We ran DFT-r2SCAN on F-43m SiGe containing 3.7×10²⁰ cm⁻³ of In_Si defects (1.56% of Si sites) (ordered alloy supercell, periodic charge-neutral doping, pristine r2SCAN lattice constants) (remark: not checked against measurements) and found that its average linear lattice strain if the cell were allowed to relax is 0.148 %, its fractional lattice constant change divided by dopant number density is 4.04 Å3 and its calculated bandgap shift caused solely by the dopants' lattice strain is 0.007 eV. When GaAs (F-43m) at 6.25% Se occupancy of the As site (1.4×10²¹ Se atoms per cm³) (regularly spaced neutral dopants, constrained to the pristine r2SCAN cell) is calculated with DFT-r2SCAN (remark: rough, as the carriers share unlike valleys), the average linear lattice strain if the cell were allowed to relax is 0.458 % and the fractional lattice constant change divided by dopant number density is 3.34 Å3. When GaN (space group P6_3mc) doped with 9.2×10²⁰ cm⁻³ of Zn replacing 2.08% of the Ga atoms (regularly spaced neutral dopants, constrained to the pristine r2SCAN cell) is calculated with DFT-r2SCAN (remark: not checked against measurements), the average linear lattice strain if the cell were allowed to relax is 0.036 %, the c-axis lattice strain upon cell relaxation is 0.079 %, the eigenstrain perpendicular to the c axis is 0.014 %, the fractional lattice constant change divided by dopant number density is 0.39 Å3 and the calculated bandgap shift caused solely by the dopants' lattice strain is -0.009 eV. We ran DFT-r2SCAN on F-43m InP containing 7.3×10²⁰ cm⁻³ of Ge_P defects (3.7% of P sites) (periodic neutral dopants, pristine r2SCAN+rVV10 cell) (remark: not checked against measurements) and found that its average linear lattice strain if the cell were allowed to relax is 0.149 %, its fractional lattice constant change divided by dopant number density is 2.05 Å3 and its calculated bandgap shift caused solely by the dopants' lattice strain is -0.026 eV. When SnO2 (P42/mnm) with F on 3.12% of the O sites (1.7×10²¹ cm⁻³) (periodic array of neutral dopants, at the undoped r2SCAN lattice) is calculated with DFT-r2SCAN (remark: not checked against measurements), the average linear lattice strain if the cell were allowed to relax is 0.476 %, the c-axis lattice strain upon cell relaxation is 0.599 %, the eigenstrain perpendicular to the c axis is 0.415 %, the fractional lattice constant change divided by dopant number density is 2.76 Å3 and the calculated bandgap shift caused solely by the dopants' lattice strain is -0.171 eV. When GaN (P63mc) with Si on 6.25% of the Ga sites (2.7×10²¹ cm⁻³) (periodic array of neutral dopants, at the undoped r2SCAN lattice) is calculated with DFT-r2SCAN (remark: not checked against measurements), the average linear lattice strain if the cell were allowed to relax is -0.026 %, the c-axis lattice strain upon cell relaxation is 0.095 %, the eigenstrain perpendicular to the c axis is -0.087 %, the fractional lattice constant change divided by dopant number density is -0.10 Å3 and the calculated bandgap shift caused solely by the dopants' lattice strain is -0.001 eV. When 1.56 at.% Pb-substituted Ge (Fd-3m, impurity density 6.8×10²⁰ cm⁻³) (regularly spaced neutral dopants, constrained to the pristine r2SCAN cell) is calculated with DFT-r2SCAN, the average linear lattice strain if the cell were allowed to relax is 0.348 % and the fractional lattice constant change divided by dopant number density is 5.09 Å3. We ran DFT-r2SCAN on heavily boron-doped 4H-SiC (P6_3mc) with 0.781% carbon-site substitution (3.8×10²⁰ cm⁻³) (periodic array of neutral dopants, site beside 4 Si (quasi-cubic), at the undoped r2SCAN lattice, site symmetry 3m) (remark: not checked against measurements; another form is close in energy, and other methods may prefer it) and found that its average linear lattice strain if the cell were allowed to relax is 0.061 %, its c-axis lattice strain upon cell relaxation is 0.096 %, its eigenstrain perpendicular to the c axis is 0.044 %, its fractional lattice constant change divided by dopant number density is 1.62 Å3 and its calculated bandgap shift caused solely by the dopants' lattice strain is -0.003 eV. We ran DFT-r2SCAN on InGaZnO4 (R3m) containing 1.4×10²¹ cm⁻³ of Be_Zn defects (11.1% of Zn sites) (neutral impurities arranged periodically in a crystal with distinct Ga and Zn layers, at the pure host's r2SCAN lattice constants) (remark: not checked against measurements) and found that its average linear lattice strain if the cell were allowed to relax is -0.466 %, its c-axis lattice strain upon cell relaxation is -0.841 %, its eigenstrain perpendicular to the c axis is -0.279 %, its fractional lattice constant change divided by dopant number density is -3.42 Å3 and its calculated bandgap shift caused solely by the dopants' lattice strain is 0.063 eV. When GaAs (F-43m) with Si on 3.7% of the As sites (8.1×10²⁰ cm⁻³) (periodic array of neutral dopants, at the undoped r2SCAN lattice) is calculated with DFT-r2SCAN, the average linear lattice strain if the cell were allowed to relax is -0.041 % and the fractional lattice constant change divided by dopant number density is -0.50 Å3. We ran DFT-r2SCAN on SnO2:F (P42/mnm, 1.04% of O sites, [F] = 5.7×10²⁰ cm⁻³) (regularly spaced neutral dopants, constrained to the pristine r2SCAN cell) (remark: not checked against measurements) and found that its average linear lattice strain if the cell were allowed to relax is 0.166 %, its c-axis lattice strain upon cell relaxation is 0.218 %, its eigenstrain perpendicular to the c axis is 0.140 %, its fractional lattice constant change divided by dopant number density is 2.89 Å3 and its calculated bandgap shift caused solely by the dopants' lattice strain is -0.060 eV. When Si3Ge (P-4m2) doped with arsenic to 7.5×10²⁰ cm⁻³ (6.25% of the germanium sites) (ordered alloy supercell, periodic charge-neutral doping, pristine r2SCAN lattice constants) is calculated with DFT-r2SCAN (remark: not checked against measurements; rough, as the carriers share unlike valleys), the average linear lattice strain if the cell were allowed to relax is -0.060 %, the c-axis lattice strain upon cell relaxation is 0.027 %, the eigenstrain perpendicular to the c axis is -0.104 %, the fractional lattice constant change divided by dopant number density is -0.80 Å3 and the calculated bandgap shift caused solely by the dopants' lattice strain is -0.011 eV. When 1.85 at.% Sb-substituted Si (Fd-3m, impurity density 9.2×10²⁰ cm⁻³) (regularly spaced neutral dopants, constrained to the pristine r2SCAN cell) is calculated with DFT-r2SCAN, the average linear lattice strain if the cell were allowed to relax is 0.294 % and the fractional lattice constant change divided by dopant number density is 3.20 Å3. We ran DFT-r2SCAN on Be-doped GaN (P63mc, 6.25% of Ga sites substituted, 2.7×10²¹ cm⁻³) (regularly spaced neutral dopants, constrained to the pristine r2SCAN cell) (remark: not checked against measurements) and found that its average linear lattice strain if the cell were allowed to relax is -0.616 %, its c-axis lattice strain upon cell relaxation is -0.580 %, its eigenstrain perpendicular to the c axis is -0.634 %, its fractional lattice constant change divided by dopant number density is -2.24 Å3 and its calculated bandgap shift caused solely by the dopants' lattice strain is 0.122 eV. We ran DFT-r2SCAN on SiGe (F-43m) with Pb on 3.12% of the Si sites (7.3×10²⁰ cm⁻³) (ordered alloy, periodic array of neutral dopants, at the undoped r2SCAN lattice) (remark: not checked against measurements) and found that its average linear lattice strain if the cell were allowed to relax is 0.388 %, its fractional lattice constant change divided by dopant number density is 5.29 Å3 and its calculated bandgap shift caused solely by the dopants' lattice strain is 0.018 eV. We ran DFT-r2SCAN on InP (F-43m) with C on 3.7% of the P sites (7.3×10²⁰ cm⁻³) (periodic array of neutral dopants, at the undoped r2SCAN+rVV10 lattice) (remark: not checked against measurements) and found that its average linear lattice strain if the cell were allowed to relax is -0.516 %, its fractional lattice constant change divided by dopant number density is -7.10 Å3 and its calculated bandgap shift caused solely by the dopants' lattice strain is 0.090 eV. We ran DFT-r2SCAN on Ge (Fd-3m) substitutionally doped with 1.4×10²¹ cm⁻³ Al (3.12 at.%) (regularly spaced neutral dopants, constrained to the pristine r2SCAN cell) and found that its average linear lattice strain if the cell were allowed to relax is 0.091 % and its fractional lattice constant change divided by dopant number density is 0.67 Å3. When F-43m InAs containing 6.6×10²⁰ cm⁻³ of Zn_In defects (3.7% of In sites) (periodic neutral dopants, pristine r2SCAN+rVV10 cell) is calculated with DFT-r2SCAN (remark: not checked against measurements), the average linear lattice strain if the cell were allowed to relax is -0.303 %, the fractional lattice constant change divided by dopant number density is -4.60 Å3 and the calculated bandgap shift caused solely by the dopants' lattice strain is 0.050 eV. We ran DFT-r2SCAN on SnO2 (P42/mnm) with Sb on 4.17% of the Sn sites (1.1×10²¹ cm⁻³) (periodic array of neutral dopants, at the undoped r2SCAN lattice) (remark: not checked against measurements) and found that its average linear lattice strain if the cell were allowed to relax is 0.184 %, its c-axis lattice strain upon cell relaxation is 0.229 %, its eigenstrain perpendicular to the c axis is 0.161 %, its fractional lattice constant change divided by dopant number density is 1.60 Å3 and its calculated bandgap shift caused solely by the dopants' lattice strain is -0.066 eV. We ran DFT-r2SCAN on Sr-doped ZnO (P63mc, 6.25% of Zn sites substituted, 2.6×10²¹ cm⁻³) (regularly spaced neutral dopants, constrained to the pristine r2SCAN cell) (remark: not checked against measurements) and found that its average linear lattice strain if the cell were allowed to relax is 1.213 %, its c-axis lattice strain upon cell relaxation is 1.551 %, its eigenstrain perpendicular to the c axis is 1.044 %, its fractional lattice constant change divided by dopant number density is 4.58 Å3 and its calculated bandgap shift caused solely by the dopants' lattice strain is -0.060 eV. We ran DFT-r2SCAN on SiGe (F-43m) with Sn on 0.926% of the Ge sites (2.2×10²⁰ cm⁻³) (ordered alloy, periodic array of neutral dopants, at the undoped r2SCAN lattice) (remark: not checked against measurements) and found that its average linear lattice strain if the cell were allowed to relax is 0.076 %, its fractional lattice constant change divided by dopant number density is 3.49 Å3 and its calculated bandgap shift caused solely by the dopants' lattice strain is 0.004 eV. When F-43m InP containing 3.1×10²⁰ cm⁻³ of Ge_In defects (1.56% of In sites) (periodic neutral dopants, pristine r2SCAN+rVV10 cell) is calculated with DFT-r2SCAN (remark: not checked against measurements), the average linear lattice strain if the cell were allowed to relax is -0.029 %, the fractional lattice constant change divided by dopant number density is -0.96 Å3 and the calculated bandgap shift caused solely by the dopants' lattice strain is 0.005 eV. We ran DFT-r2SCAN on InGaZnO4 (R3m) containing 3.1×10²¹ cm⁻³ of Sc_Zn defects (25% of Zn sites) (neutral impurities arranged periodically in a crystal with distinct Ga and Zn layers, at the pure host's r2SCAN lattice constants) (remark: not checked against measurements) and found that its average linear lattice strain if the cell were allowed to relax is 0.855 %, its c-axis lattice strain upon cell relaxation is 0.937 %, its eigenstrain perpendicular to the c axis is 0.814 %, its fractional lattice constant change divided by dopant number density is 2.79 Å3 and its calculated bandgap shift caused solely by the dopants' lattice strain is -0.101 eV. We ran DFT-r2SCAN on Sc-doped InGaZnO4 (R3m, 6.25% of In sites, 7.7×10²⁰ cm⁻³) (neutral impurities arranged periodically in a crystal with distinct Ga and Zn layers, at the pure host's r2SCAN lattice constants) (remark: not checked against measurements) and found that its average linear lattice strain if the cell were allowed to relax is -0.053 %, its c-axis lattice strain upon cell relaxation is -0.048 %, its eigenstrain perpendicular to the c axis is -0.056 %, its fractional lattice constant change divided by dopant number density is -0.70 Å3 and its calculated bandgap shift caused solely by the dopants' lattice strain is 0.006 eV. When Br-doped ZnO (P63mc, 2.78% of O sites substituted, 1.2×10²¹ cm⁻³) (regularly spaced neutral dopants, constrained to the pristine r2SCAN cell) is calculated with DFT-r2SCAN (remark: not checked against measurements), the average linear lattice strain if the cell were allowed to relax is 0.751 %, the c-axis lattice strain upon cell relaxation is 0.885 %, the eigenstrain perpendicular to the c axis is 0.684 %, the fractional lattice constant change divided by dopant number density is 6.39 Å3 and the calculated bandgap shift caused solely by the dopants' lattice strain is -0.036 eV. We ran DFT-r2SCAN on InGaZnO4 (R3m) containing 1.4×10²¹ cm⁻³ of Ca_Zn defects (11.1% of Zn sites) (neutral impurities arranged periodically in a crystal with distinct Ga and Zn layers, at the pure host's r2SCAN lattice constants) (remark: not checked against measurements) and found that its average linear lattice strain if the cell were allowed to relax is 0.402 %, its c-axis lattice strain upon cell relaxation is 0.639 %, its eigenstrain perpendicular to the c axis is 0.283 %, its fractional lattice constant change divided by dopant number density is 2.95 Å3 and its calculated bandgap shift caused solely by the dopants' lattice strain is -0.053 eV. We ran DFT-r2SCAN on cubic SiC (3C, F-43m) with 3.12% of the carbon atoms replaced by antimony (1.5×10²¹ cm⁻³) (regularly spaced neutral dopants, constrained to the pristine r2SCAN cell) (remark: not checked against measurements) and found that its average linear lattice strain if the cell were allowed to relax is 1.133 %, its fractional lattice constant change divided by dopant number density is 7.50 Å3 and its calculated bandgap shift caused solely by the dopants' lattice strain is 0.022 eV. When cubic SiC (3C, F-43m) doped with 4.5×10²⁰ cm⁻³ As (0.926% of the C sites) (regularly spaced neutral dopants, constrained to the pristine r2SCAN cell) is calculated with DFT-r2SCAN (remark: not checked against measurements), the average linear lattice strain if the cell were allowed to relax is 0.217 %, the fractional lattice constant change divided by dopant number density is 4.83 Å3 and the calculated bandgap shift caused solely by the dopants' lattice strain is 0.004 eV. We ran DFT-r2SCAN on F-43m InP containing 7.3×10²⁰ cm⁻³ of Ge_In defects (3.7% of In sites) (periodic neutral dopants, pristine r2SCAN+rVV10 cell) (remark: not checked against measurements) and found that its average linear lattice strain if the cell were allowed to relax is -0.102 %, its fractional lattice constant change divided by dopant number density is -1.41 Å3 and its calculated bandgap shift caused solely by the dopants' lattice strain is 0.018 eV. We ran DFT-r2SCAN on ZnO (space group P6_3mc) doped with 8.8×10²⁰ cm⁻³ of Sn replacing 2.08% of the Zn atoms (regularly spaced neutral dopants, constrained to the pristine r2SCAN cell) (remark: not checked against measurements) and found that its average linear lattice strain if the cell were allowed to relax is 0.335 %, its c-axis lattice strain upon cell relaxation is 0.540 %, its eigenstrain perpendicular to the c axis is 0.233 %, its fractional lattice constant change divided by dopant number density is 3.80 Å3 and its calculated bandgap shift caused solely by the dopants' lattice strain is -0.019 eV. We ran DFT-r2SCAN on GaAs (F-43m) with Zn on 1.56% of the Ga sites (3.4×10²⁰ cm⁻³) (periodic array of neutral dopants, at the undoped r2SCAN lattice) and found that its average linear lattice strain if the cell were allowed to relax is -0.019 % and its fractional lattice constant change divided by dopant number density is -0.55 Å3. When InGaZnO4 (R3m) with Lu on 6.25% of the Zn sites (7.7×10²⁰ cm⁻³) (crystal with Ga and Zn in separate layers, periodic array of neutral dopants, at the undoped r2SCAN lattice) is calculated with DFT-r2SCAN (remark: not checked against measurements), the average linear lattice strain if the cell were allowed to relax is 0.294 %, the c-axis lattice strain upon cell relaxation is 0.443 %, the eigenstrain perpendicular to the c axis is 0.219 %, the fractional lattice constant change divided by dopant number density is 3.83 Å3 and the calculated bandgap shift caused solely by the dopants' lattice strain is -0.038 eV.